[RPBE] F diffusion in bulk bcc Mo (remark: the same calculation in r2SCAN missed its lab check): activation energy of diffusion, Ea, with any defect formation energy included = 0.71 eV
[r2SCAN] Ni migration along the Σ5 (310)[001] symmetric tilt grain boundary in fcc Cu (remark: this method missed its lab check): Q = E_f + Em along [001] (E_f = 0 if no defect must form) = 0.77 eV, Q = E_f + Em along [13̄0] (E_f = 0 if no defect must form) = 1.17 eV, minimum activation energy over directions, referenced to bulk diffusion = -1.51 eV, minimum Qgb plus segregation energy, relative to lattice diffusion = -1.51 eV
[RPBE] Cu diffusion along the Σ5 (210)[001] symmetric tilt grain boundary in fcc Al (remark: the same calculation in r2SCAN missed its lab check): Q = E_f + Em along [001] (E_f = 0 if no defect must form) = 0.65 eV, Q = E_f + Em along [12̄0] (E_f = 0 if no defect must form) = 0.95 eV, minimum activation energy over directions, referenced to bulk diffusion = -0.49 eV, minimum Qgb plus segregation energy, relative to lattice diffusion = -0.96 eV
[r2SCAN] Pd grain boundary diffusion along the Σ9 (221)[11̄0] symmetric tilt boundary in fcc Au (remark: this method missed its lab check): Q = E_f + Em along [11̄0] (E_f = 0 if no defect must form) = 1.10 eV, Q = E_f + Em along [114̄] (E_f = 0 if no defect must form) = 1.10 eV
[RPBE] O grain boundary diffusion along the Σ9 (221)[11̄0] symmetric tilt boundary in fcc Rh (remark: the same calculation in r2SCAN missed its lab check): Q = E_f + Em along [11̄0] (E_f = 0 if no defect must form) = 0.17 eV, Q = E_f + Em along [114̄] (E_f = 0 if no defect must form) = 1.38 eV, minimum activation energy over directions, referenced to bulk diffusion = -1.16 eV, minimum Qgb plus segregation energy, relative to lattice diffusion = -2.12 eV
[RPBE] Cu diffusion along the (11-21)[1-100] symmetric tilt grain boundary in hcp Ru (remark: the same calculation in r2SCAN missed its lab check): Q = E_f + Em along [11̄00] (E_f = 0 if no defect must form) = 2.99 eV, Q = E_f + Em along [112̄6̄] (E_f = 0 if no defect must form) = 2.99 eV, minimum activation energy over directions, referenced to bulk diffusion = -1.45 eV, minimum Qgb plus segregation energy, relative to lattice diffusion = -1.94 eV